DFT results

| Compound | Space group | System | Method | Remark | Result |
|---|---|---|---|---|---|
| wurtzite BP | P63mc | electrons | HSE06 + SOC | - | S (600 K, doping 1e+18 cm⁻³) -533 uV/K; S (600 K, doping 1e+19 cm⁻³) -339 uV/K; S (600 K, doping 1e+20 cm⁻³) -179 uV/K; S (600 K, doping 1e+21 cm⁻³) -83 uV/K |
| HgZnSeS | R3m | n-type conduction | r²SCAN + SOC | The undoped crystal's own electrons and holes change the coefficient by 10 μV/K or more up to 10¹⁸ per cm³ at 900 K, and the second set's often at heavier doping and lower temperature too. Those values hang on the gap, and on giving electrons and holes the same relaxation time. r2SCAN usually makes a gap too narrow. HSE06 gives these bands a gap of 1.18 eV | S (600 K, doping 1e+18 cm⁻³) -269 uV/K; S (600 K, doping 1e+19 cm⁻³) -112 uV/K |
| In₂SeS | P3m1 | mobile holes (h⁺) | r²SCAN + SOC | The undoped crystal's own electrons and holes change the coefficient by 10 μV/K or more up to 10¹⁸ per cm³ at 900 K, and the second set's often at heavier doping and lower temperature too. Those values hang on the gap, and on giving electrons and holes the same relaxation time. r2SCAN usually makes a gap too narrow. HSE06 gives these bands a gap of 1.04 eV | S (600 K, doping 1e+18 cm⁻³) 590 uV/K; S (600 K, doping 1e+19 cm⁻³) 394 uV/K; S (600 K, doping 1e+20 cm⁻³) 205 uV/K; S (600 K, doping 1e+21 cm⁻³) 65 uV/K |
| LuScO₃ (lutetium scandium oxide) | Pnma | n-type conduction | HSE06 + SOC | - | S (600 K, doping 1e+18 cm⁻³) -787 uV/K; S (600 K, doping 1e+19 cm⁻³) -589 uV/K; S (600 K, doping 1e+20 cm⁻³) -392 uV/K; S (600 K, doping 1e+21 cm⁻³) -210 uV/K |
| Mg₂InTaO₆ | R3 | mobile holes (h⁺) | r²SCAN + SOC | - | S (600 K, doping 1e+18 cm⁻³) 825 uV/K; S (600 K, doping 1e+19 cm⁻³) 627 uV/K; S (600 K, doping 1e+20 cm⁻³) 429 uV/K; S (600 K, doping 1e+21 cm⁻³) 236 uV/K |
| Sr4Nb2O9 | P63/m | holes | r²SCAN + SOC | The holes are so heavy that they may hop rather than move in bands, which the calculation assumes | S (600 K, doping 1e+18 cm⁻³) 800 uV/K; S (600 K, doping 1e+19 cm⁻³) 602 uV/K; S (600 K, doping 1e+20 cm⁻³) 403 uV/K; S (600 K, doping 1e+21 cm⁻³) 203 uV/K |
| Rh₆Sn₅B₂ | P6̄2m | n-type conduction | r²SCAN + SOC | The undoped crystal's own electrons and holes change the coefficient by 10 μV/K or more up to 10²¹ per cm³ at 300 K, up to 10²¹ at 600 K and up to 10²¹ at 900 K, and the second set's often at heavier doping and lower temperature too. Those values, of which some even have their sign reversed, hang on the overlap, and on giving electrons and holes the same relaxation time. r2SCAN can close a real gap. HSE06 gives these bands no gap | S (600 K, doping 1e+18 cm⁻³) 3 uV/K; S (600 K, doping 1e+19 cm⁻³) 3 uV/K; S (600 K, doping 1e+20 cm⁻³) 2 uV/K; S (600 K, doping 1e+21 cm⁻³) -3 uV/K |
| TlSe-type thallium indium selenide | - | n-type conduction | HSE06 + SOC | - | S (600 K, doping 1e+18 cm⁻³) -484 uV/K; S (600 K, doping 1e+19 cm⁻³) -290 uV/K; S (600 K, doping 1e+20 cm⁻³) -128 uV/K |
| LaP₅ (lanthanum pentaphosphide) | P2₁/m | mobile holes (h⁺) | HSE06 + SOC | - | S (600 K, doping 1e+18 cm⁻³) 527 uV/K; S (600 K, doping 1e+19 cm⁻³) 399 uV/K; S (600 K, doping 1e+20 cm⁻³) 215 uV/K; S (600 K, doping 1e+21 cm⁻³) 64 uV/K |
| CuN3 | I41/amd | electrons | r²SCAN + SOC | The undoped crystal's own electrons and holes change the coefficient by 10 μV/K or more up to 10¹⁸ per cm³ at 900 K, and the second set's often at heavier doping and lower temperature too. Those values hang on the gap, and on giving electrons and holes the same relaxation time. r2SCAN usually makes a gap too narrow. HSE06 gives these bands a gap of 2.03 eV | S (600 K, doping 1e+18 cm⁻³) -654 uV/K; S (600 K, doping 1e+19 cm⁻³) -458 uV/K; S (600 K, doping 1e+20 cm⁻³) -279 uV/K; S (600 K, doping 1e+21 cm⁻³) -135 uV/K |
| AgBiZnO₄ | Imma | mobile holes (h⁺) | r²SCAN + SOC | The undoped crystal's own electrons and holes change the coefficient by 10 μV/K or more up to 10²¹ per cm³ at 300 K, up to 10²¹ at 600 K and up to 10²¹ at 900 K, and the second set's often at heavier doping and lower temperature too. Those values, of which some even have their sign reversed, hang on the overlap, and on giving electrons and holes the same relaxation time. r2SCAN can close a real gap. HSE06 gives these bands a gap of 0.37 eV; The holes are so heavy that they may hop rather than move in bands, which the calculation assumes | S (600 K, doping 1e+18 cm⁻³) -59 uV/K; S (600 K, doping 1e+19 cm⁻³) -58 uV/K; S (600 K, doping 1e+20 cm⁻³) -53 uV/K; S (600 K, doping 1e+21 cm⁻³) 14 uV/K |
| YCuSeS | P3m1 | electrons | r²SCAN + SOC | - | S (600 K, doping 1e+18 cm⁻³) -752 uV/K; S (600 K, doping 1e+19 cm⁻³) -554 uV/K; S (600 K, doping 1e+20 cm⁻³) -356 uV/K; S (600 K, doping 1e+21 cm⁻³) -164 uV/K |
| SrYGa₃O₇ | Cmm2 | n-type conduction | r²SCAN + SOC | - | S (600 K, doping 1e+18 cm⁻³) -465 uV/K; S (600 K, doping 1e+19 cm⁻³) -270 uV/K; S (600 K, doping 1e+20 cm⁻³) -104 uV/K |
| BaSn2IF5 | Pmma | electrons | HSE06 + SOC | - | S (600 K, doping 1e+18 cm⁻³) -528 uV/K; S (600 K, doping 1e+19 cm⁻³) -334 uV/K; S (600 K, doping 1e+20 cm⁻³) -174 uV/K; S (600 K, doping 1e+21 cm⁻³) -100 uV/K |
| Cd₂TeSe | R3m | mobile holes (h⁺) | HSE06 + SOC | - | S (600 K, doping 1e+18 cm⁻³) 498 uV/K; S (600 K, doping 1e+19 cm⁻³) 305 uV/K; S (600 K, doping 1e+20 cm⁻³) 142 uV/K; S (600 K, doping 1e+21 cm⁻³) 49 uV/K |
| Cu₂InGaTe₄ | I4̄2m | n-type conduction | HSE06 + SOC | - | S (600 K, doping 1e+18 cm⁻³) -444 uV/K; S (600 K, doping 1e+19 cm⁻³) -252 uV/K; S (600 K, doping 1e+20 cm⁻³) -97 uV/K |